First-principles data

Q: What does GGA-PBEsol give for Hf$_2$TaC$_2$N [P$\bar{3}$m1]?
A: The lattice constant a is 3.196 angstrom, the cell parameter along the c axis is 7.791 angstrom, the mass per unit volume is 13.87 g/cm^3 and the average nearest-neighbor distance is 2.249 angstrom.

Task: estimate the HSE06 hybrid DFT result for TeSe3 [R-3c].
Answer: calculated energy band gap 0.00 eV

Task: estimate the GGA-PBEsol result for Hf$_3$MoN$_4$ [P$\bar{6}$m2] (lattice parameters set to Nb$_3$MoN$_4$ values).
Answer: basal-plane ρ$_e$-ph at 300 K 66.97 micro-ohm cm, c-axis resistivity due to electron-phonon scattering at 300 K 60.00 micro-ohm cm, EPC constant λ 1.040 and electron MFP at 300 K 2.212 nm

Task: estimate the DFT-LDA result for LiRuAl$_2$ [Fm$\bar{3}$m].
Answer: mean atomic volume 13.0 Å^3/atom